Compound	System	Theory	Remark	In 1s binding energy shift in the initial-state approximation, relative to the In mean in the pristine film [eV]	Initial-state In 1s core-level binding energy shift relative to the same atom in the defect-free structure [eV]
amorphous InGaZnO4 quenched at 270 K/ps	In atom (bonded to 5 O; 3.42 Å from the defect) at an O vacancy holding two H (charge +2; as one H on metal and a hydroxyl; the missing O was bonded to 1 In, 1 Ga and 2 Zn; nearest metals Ga at 1.8 Å, In at 2.1 Å, Zn at 2.4 Å, Zn at 2.5 Å and In at 3.5 Å)	r2SCAN	not checked against measurements; a learned potential made the glass; without the cell's charged background, about 0.2 eV higher per unit of positive charge; with the core hole its sign may differ	0.26	0.04
amorphous 2:1:1 indium-gallium-zinc oxide	In atom (bonded to 4 O and 1 H; to 5 O without the defect; 2.17 Å from the defect) at an O vacancy holding one H (charge +1; as H on metal; the missing O was bonded to 3 In and 1 Zn; nearest metals Zn at 1.9 Å, In at 2.2 Å, In at 2.4 Å, In at 2.6 Å and In at 3.5 Å)	r2SCAN	not checked against measurements; a learned potential made the glass; without the cell's charged background, about 0.2 eV higher per unit of positive charge; with the core hole its sign may differ	0.51	0.24
amorphous 10:1:1 indium-gallium-zinc oxide	In atom (bonded to 6 O; to 5 O without the defect; 3.14 Å from the defect) at interstitial H (charge -1; as a hydroxyl; nearest metals In at 2.4 Å, In at 2.5 Å, In at 2.5 Å, In at 2.6 Å and In at 3.1 Å)	r2SCAN	not checked against measurements; a learned potential made the glass; it may ionize in a larger cell; metals trap two of the electrons, and in HSE06 such forms are almost never as stable as charge +1; includes a lasting rearrangement of the glass; without the cell's charged background, about 0.2 eV higher per unit of positive charge; with the core hole its sign may differ	0.07	0.00
amorphous In-Ga-O with In:Ga = 1:1	In atom (bonded to 7 O; 2.69 Å from the defect) at interstitial H (charge +1; as a hydroxyl; nearest metals In at 2.6 Å, In at 2.7 Å, In at 2.7 Å, In at 3.0 Å and Ga at 3.0 Å)	r2SCAN	not checked against measurements; a learned potential made the glass; includes a lasting rearrangement of the glass; without the cell's charged background, about 0.2 eV higher per unit of positive charge; with the core hole its sign may differ	0.45	0.23
amorphous In-Ga-Zn oxide (In:Ga:Zn = 4:1:1)	In atom (bonded to 5 O; 2.79 Å from the defect) at interstitial H (charge -1; as H on metal; nearest metals Zn at 1.8 Å, In at 1.8 Å, In at 2.8 Å, Ga at 2.9 Å and In at 3.0 Å)	r2SCAN	not checked against measurements; a learned potential made the glass; usually not the lowest form at this charge; without the cell's charged background, about 0.2 eV higher per unit of positive charge; with the core hole its sign may differ	0.12	0.01
In2O3 with an amorphous structure	In atom (bonded to 5 O; 3.92 Å from the defect) at interstitial H (charge +1; as a hydroxyl; nearest metals In at 2.5 Å, In at 2.6 Å, In at 2.9 Å, In at 3.1 Å and In at 3.3 Å)	r2SCAN	not checked against measurements; a learned potential made the glass; the structure isn't a minimum in HSE06; without the cell's charged background, about 0.2 eV higher per unit of positive charge; with the core hole its sign may differ	-0.27	0.04
amorphous 4:2:3 indium-gallium-zinc oxide	In atom (bonded to 5 O; 2.49 Å from the defect) at an O vacancy (charge 0; the missing O was bonded to 2 In and 2 Ga; nearest metals Ga at 1.5 Å, Ga at 1.9 Å, In at 2.4 Å, In at 2.5 Å and Zn at 3.5 Å)	r2SCAN	not checked against measurements; a learned potential made the glass; it may ionize in a larger cell; with the core hole its sign may differ	0.16	0.09